* ScZrPSe (space group R3m), neutral Se vacancy, 52-atom cell, from the pure elements: r2SCAN meta-GGA E_form 4.25 eV